Calculated properties

LiBeP (space group P4/nmm), +1.5% uniaxial strain along [001]
functional: PBEsol
remark: without LO-TO splitting
top optical phonon: 626 cm⁻¹

Ba2Cd2Au4ZnHg (space group C222)
functional: PET-MAD-S 1.6 (machine-learned potential)
energy of formation: -0.56 eV per atom

ordered In0.8Al0.2P (space group I-4m2)
functional: MACE-MPA-0+D3(BJ) (machine-learned potential)
lowest optical phonon at the zone centre (negative if imaginary): 56.49 cm⁻¹

MgPbTi2O6 (magnesium lead titanium oxide) (space group Pmm2)
functional: LDA
remark: doubtful: it includes the strain energy of another functional's geometry
energy of formation: -2.89 eV per atom

intermetallic YMnCo4 (space group F-43m)
functional: HSE06
volume: 14.7 Å³ per atom

SrH2PbO2BrCl (space group Cm)
functional: PBEsol
volume: 18.1 Å³ per atom

InGa2Al2P5 (space group Cm)
functional: PET-OMat-S (machine-learned potential)
lowest optical phonon at the zone centre (negative if imaginary): 66.92 cm⁻¹

SOBr2 (space group P2_1/m)
functional: r2SCAN+D3(BJ)-ATM
static permittivity: 4.5

CaBiO3 (calcium bismuth oxide) (space group R3)
functional: PBEsol
energy of formation: -1.93 eV per atom

SiSe2 (space group Ibam), 6 GPa
functional: LDA
lowest optical phonon at the zone centre (negative if imaginary): 90.60 cm⁻¹

AgAlSe2 (silver aluminum selenide) (space group P3m1), uniaxially strained by -0.75% along [1-100]
functional: CHGNet 0.3.0 (machine-learned potential)
remark: without LO-TO splitting
top optical phonon: 277 cm⁻¹

YZrGe (yttrium zirconium germanide) (space group P4/nmm)
functional: PET-OMat-S (machine-learned potential)
volume: 23.2 Å³ per atom